1. Si(100)-(2×1):H with one H per dimer atom, tricarbonyl(trimethylenemethane)ruthenium adsorbed, simulation cell cross-section 1.18 nm²: r2SCAN+rVV10 supercell dipole moment change due to adsorption, positive when the positive end points to the vacuum 0.28 e Å, zero-point correction to the adsorption energy, ΔE_ZPE 0.01 eV, entropy change upon adsorption within the harmonic approximation, T = 250 °C, p = 1 bar -172 J/(mol K)
2. am-InGaZnO4, O atom (bonded to 2 In and 2 Ga; to 3 In and 2 Ga without the defect; 3.65 Å from the defect) at interstitial H (charge -1; as a hydroxyl; nearest metals Ga at 2.3 Å, In at 2.4 Å, Ga at 2.4 Å, Ga at 2.6 Å and In at 3.0 Å): HSE06 on r2SCAN geometries (remark: such values missed their lab check; a learned potential made the glass; metals trap two of the electrons, and in HSE06 such forms are almost never as stable as charge +1; includes a lasting rearrangement of the glass) ¹⁷O C_Q 5.05 MHz
3. Ta2AlC (space group P63/mmc), V_Al–H complex, H coordinated by 3 Ta: r2SCAN+rVV10 on rescaled r2SCAN geometries (remark: not checked against measurements) binding energy Eb between the vacancy and the H interstitial (zero-point vibrations omitted, positive if binding is favourable) 1.23 eV, H–vacancy binding energy (relative to interstitial H, positive for attraction, with r2SCAN ZPE correction) 1.18 eV
4. single W adatom on one layer of pseudomorphic Zn on Cu(100): DFT-PBEsol (remark: not checked against measurements; a lower route may have been missed; the adatom is metastable, as it's lower once it enters or rearranges the surface; functionals disagree on its spin; the added element's arrangement is assumed) adatom–surface atom exchange barrier, Eex 0.131 eV
5. NH2⁺ + Si(NH2)3 + 2e⁻ fragmentation channel of gas-phase Si(NH2)4 under electron impact: ωB97M-V//ωB97X-D3(BJ) (remark: not checked against measurements) thermodynamic threshold energy at 0 K 16.03 eV
6. O vacancy near the interface of HfO2/SiO2 on Si(001), amorphous HfO2 side of the first SiO2/HfO2 boundary, interface 2, depth 3.5 Å, site coordinated to 3 Hf: DFT-HSE06 (remark: one site in one model; a metastable level; the glass itself may hold the carrier; a nearby site is lower; a lower state of another sort isn't counted; this method missed its lab check) Fermi energy relative to the Si VBM at which charge states +1 and 0 are equally stable 0.90 eV, trap depth below the Si conduction band, +1/0 transition 0.23 eV, defect level (+1/0) above EV of a-SiO2 4.40 eV, CTL (+1/0) depth below the a-SiO2 CBM 3.07 eV, defect level (+1/0) above EV of a-HfO2 4.09 eV, CTL (+1/0) depth below the a-HfO2 CBM 1.47 eV
7. amorphous Al2O3 with 7.2 OH/nm², reaction C5HF6O2* + H2 → Hhfac + H* at a full inhibitor layer of hexafluoroacetylacetone (enol) (bound by Hhfac + OH* → C5HO2F6* + H2O; 2.7 per nm²), simulation cell cross-section 1.11 nm²: optB88-vdW//r2SCAN+rVV10 (remark: r2SCAN+rVV10 missed its lab check on layers' densities and losses; one patch of a glass that a learned potential made; the slab has a lower form) transition-state energy relative to the separated reactants 1.72 eV, maximum activation energy from any minimum along the reaction path 1.62 eV, final-state energy with products adsorbed, relative to reactants at infinite separation 1.69 eV, reaction energy between isolated reactants and isolated products 2.46 eV, desorption energy E_des of the gas-phase product 0.77 eV
8. wurtzite AlN doped with 16.7% Lu on the cation sites, film orientation (0001), -1% biaxial strain, Al40Lu8N48 simulation cell, one quasi-random structure: DFT (LDA) (remark: the same calculation in r2SCAN+rVV10 missed its lab check) ε∞ (E ⊥ c) 4.96, electronic contribution-only relative permittivity ε∞,33, 3 ∥ c 5.17
9. amorphous Ga-Zn oxide (Ga:Zn = 1:1), O atom (bonded to 1 Ga and 3 Zn at 1.81 to 2.08 Å), defect-free, quenched sample 2: HSE06 on r2SCAN geometries (remark: such values missed their lab check; a learned potential made the glass) ¹⁷O C_Q 3.20 MHz
10. non-crystalline SiCN hydrogenated to 39 at.% H (cell formula Si36N22C28H54), one H2 molecule, bottleneck of one cell, d(center–nearest atom) = 1.96 Å in the unperturbed host, guest–host d_min = 1.84 Å for H···H: PBE0-D3(BJ) on r2SCAN+rVV10 geometries (remark: not checked against measurements; the glass is a bond-switching model) gas permeation barrier, taken as the maximum insertion energy along the easiest path through the glass with respect to the free gas 0.07 eV, diffusion activation energy ED (maximum along the most favourable pathway through the glass, measured from the most stable site) 0.22 eV
11. am-In2O3, In atom (bonded to 5 O at 2.01 to 2.26 Å), quenched, defect-free, sample ID 3: r2SCAN with semicore states (remark: such values missed their lab check, which had only other elements; a learned potential made the glass) indium-115 quadrupolar coupling C_Q -243 MHz
12. amorphous In-Ga-Zn oxide (In:Ga:Zn = 1:3:2), O atom (bonded to 1 In and 2 Ga at 1.84 to 2.14 Å), defect-free, quenched sample 7: DFT-r2SCAN (remark: such values missed their lab check; a learned potential made the glass) ¹⁷O C_Q 5.00 MHz, electric field gradient asymmetry parameter 0.30
13. a-In–Ga–Zn–O with cation ratio In:Ga:Zn = 2:1:3, Zn atom (bonded to 4 O at 1.87 to 2.16 Å), quenched, defect-free, sample ID 1: HSE06 on r2SCAN geometries (remark: such values missed their lab check; a learned potential made the glass) QCC C_Q for Zn-67 -35.2 MHz
14. amorphous SiO2 with 4.1 OH groups/nm², N atom (in a molecule with no bond to the surface; bonded to 3 C; accepting an H bond from O) of intact adsorbed NEt3, surface coverage 0.69 nm⁻²: HSE06 ΔSCF on r2SCAN+rVV10 geometries (remark: not checked against measurements; one small patch, and a learned potential made the glass; the surface is metastable, as it has a lower form; at best metastable, as a reacted form is lower) core-level N 1s binding-energy shift (relative to N bonded to 3 C in gaseous NEt3) 0.66 eV
15. gas-phase reaction TiI2 → TiI + I: a collision-limit estimate on ωB97M-V//PBE0-D3(BJ) (remark: not checked against measurements; unsure, as CCSD(T) disagrees) upper limit of log10 k∞ (k∞ in s⁻¹) at 200 °C -20.8, upper limit of log10 k∞ (k∞ in s⁻¹) at 300 °C -14.3, upper limit of log10 k∞ (k∞ in s⁻¹) at 400 °C -9.8
16. step Al(CH3CH(CH2)CH3)Cl2* → AlCl2* + CH3CH(CH2)CH3* on the Al/Rh-terminated RhAl(110) surface: rev-vdW-DF2 (remark: this method puts whole depositions too far uphill) ΔE of reaction with adsorbates at infinite separation 0.11 eV
17. reaction Mo(cyclo[C(CHCH3)CHCHCHCH])(EtCp)* → Mo(EtCp)* + cyclo[C(CHCH3)CHCHCHCH]* on Mo(110): harmonic transition-state theory on r2SCAN+rVV10//rev-vdW-DF2 (remark: the same calculation in rev-vdW-DF2 missed its lab check on barriers) log10(k1/s⁻¹), forward step, T = 200 °C 7.1, log10(k1/s⁻¹), forward step, T = 300 °C 8.2, log10(k1/s⁻¹), forward step, T = 400 °C 9.0, log10 of the reverse rate constant in s⁻¹ at 300 °C, per site at unit coverages 6.1
18. pristine W(110), reaction MoF6 → MoF6* (between the inhibitors) at a full inhibitor layer of acetylacetone (enol) (bound by Hacac → C5H7O2* + ½ H2; 2.7 per nm²), simulation cell cross-section 1.48 nm²: optB88-vdW//r2SCAN+rVV10 (remark: not checked against measurements; the inhibitors move aside, over an unknown barrier; the top may be a constrained point on the way into the layer) transition-state energy relative to the separated reactants -0.62 eV
19. Ge-Ge bond breaking by HF in aqueous germanium etching (cluster model Ge(GeH3)(OH)2-GeH3), 3 extra explicit H2O, [etchant] = 1 M, associative pathway: PBE0-D3(BJ)/SMD//B3LYP-D4 (remark: this method missed its lab check) G_rel of the reactant complex (RC) at 25 °C, with the infinitely separated reactants set to zero 7.4 kJ mol⁻¹, ΔG(INT1, adduct) at 25 °C relative to separated reactants 56.4 kJ mol⁻¹, ΔG(TS2, Ge–Ge cleavage) vs. separated reactants at 25 °C 127.1 kJ mol⁻¹, ΔG(separated reactants → Int2) at 25 °C, with the bond cleaved and a new substituent on the central atom 121.0 kJ mol⁻¹, relative free energy of TS3 (2 H transfers, 25 °C, isolated reactants = 0) 124.1 kJ mol⁻¹, ΔGPC relative to isolated reactants (T = 25 °C) 9.8 kJ mol⁻¹
20. Mn-decorated Σ7(321)/[-111] STGB in fcc-Rh, boundary loaded with 1.23 solute atoms per nm²: DFT-PBEsol (remark: the same calculation in r2SCAN missed its lab check) energy change on moving the solute from its most stable bulk Rh site to the most stable segregation site (negative if bound) 0.00 eV
21. Hf(NMe2)4 adsorbed on bare α-MoO3(010), intact molecule, surface coverage 0.77 nm^-2: r2SCAN+rVV10 (remark: the gap nearly closes, so it's sensitive to the cell and method) surface preparation energy (distortion to the adsorption geometry) 0.42 eV, energy cost of distorting the adsorbate from its free geometry to its adsorbed geometry 1.65 eV, interaction term of the adsorption energy, with adsorbate and surface in their deformed geometries -3.91 eV, nonlocal dispersion component of E_ads -0.68 eV
22. (Zn, Si)-codoped Al0.75Sc0.25N in the rocksalt structure (2.08% and 2.08% of cation sites, respectively), fully relaxed, single Al34Sc12SiZnN48 SQS: DFT (LDA) (remark: the same calculation in r2SCAN+rVV10 missed its lab check) total energy difference with respect to the wurtzite phase 74.7 meV per formula unit
23. formation of SiF* and an adsorbed iodine atom from SiFI* on silicon-terminated C49-type TiSi2(021) (Miller indices for a < c < b): r2SCAN+rVV10//rev-vdW-DF2 (remark: not checked against measurements) ΔE of reaction with adsorbates at infinite separation -0.78 eV
24. germanium dangling bond with two Si back-bonds and one Ge back-bond near the SiO2/Si0.5Ge0.5(001) interface, Si0.5Ge0.5 relaxed, 0.9 Å into the Si0.5Ge0.5 from interface 1, total charge 0, reaction: Ge• + HF → Ge-F + H: HISS (remark: one path at one site in one model; the released atom ends up bonded, not free; the products have a lower arrangement; not checked against measurements) final-state energy relative to the isolated neutral dangling bond and gas-phase HF 0.35 eV
25. formation of [SnCl5(H2O)]⁻ from [SnCl4(H2O)2] and Cl⁻ in water with release of H2O: ωB97M-V/C-PCM//B3LYP-D4 with no outer waters (remark: the same calculation in ωB97M-V/SMD missed its lab check) log stability constant (log₁₀ K) at 25 °C 8.9
26. monoclinic ZrO2, F at the O position (FO), charge 0, spin 1/2, on the O site with 3 Zr at a mean 2.09 Å, about C1 symmetry, nucleus: Zr with 7 O at 2.06 to 2.29 Å, 5.73 Å from the atom with the most spin: r2SCAN on HSE06 geometries Voronoi atomic spin population ρ 0.011 electrons
27. gaseous OsBr3, name: osmium tribromide: ωB97M-V//ωB97X-D3(BJ) (remark: not checked against measurements) vertical ionization potential 9.05 eV, adiabatic ionization energy (AIE) 8.61 eV, vertical electron affinity 2.81 eV, adiabatic electron affinity (EA_a) 3.24 eV, anion VDE 3.82 eV
28. (-111)-oriented monoclinic HfO2 after surface hydroxylation (2.3 × 10¹⁴ terminal and 2.3 × 10¹⁴ bridging OH groups/cm²), surface O atom (bonded to Hf, and to Hf of the adsorbate; accepting an H bond from O; level with the adsorbate-free surface's top heavy atom) beside the adsorbed product of the step O-Hf(NEtMe)3* → O-HfH(NEtMe)2* + MeN=CHMe (earlier: Hf(NEtMe)4 binds at O-H and loses NEtMe as HNEtMe), surface coverage 0.76 nm⁻²: HSE06 ΔSCF on r2SCAN+rVV10 geometries (remark: its lab check passed, but had no case like this; the product may have lower forms) O 1s binding energy (referenced to the vacuum level of the adsorbate-free surface, calibrated to one measured line) 535.09 eV, EB(O 1s) − EB(substrate O 1s) -0.10 eV
29. CH3C(CH3)NCCH3(a) → CH3C(CH2)NCCH3(a) + H(a) on the Si-terminated (111) face of CoSi2: RPBE//rev-vdW-DF2 (remark: not checked against measurements) ΔE of reaction with adsorbates at infinite separation 0.05 eV
30. the reaction Mo(NH2)Cp2* → MoCp2* + NH2* on Mo/N-terminated β-Mo2N(001): RPBE//rev-vdW-DF2 (remark: this method puts whole depositions too far uphill) ΔE of reaction with adsorbates at infinite separation -0.32 eV
31. gas-phase reaction Hf(allyl)(NMe2)3 → Hf(NMe2)3 + allyl: PBE0-D3(BJ) smallest Hf-C interatomic distance to the leaving ligand in the reactant 2.325 Å, r_max(Hf–C), leaving ligand, reactant 2.699 Å, total bond order to the leaving ligand (Wiberg-Mayer analysis) 0.95, total Bader charge of the departing ligand in the reactant complex -0.59 e, electronic dissociation energy to unrelaxed fragments 343 kJ mol⁻¹
32. layered hexagonal (held flat) AlN with B on 12.5% of the cation sites and Y on 12.5% of the cation sites, stress-free, one quasi-random Al36B6Y6N48 cell: r2SCAN+rVV10 effective coordination of Al atoms 4.3, mean bond length around Al 1.940 Å, effective coordination of Y atoms 4.6, mean bond length around Y 2.222 Å, effective coordination of B atoms 2.7, mean bond length around B 1.487 Å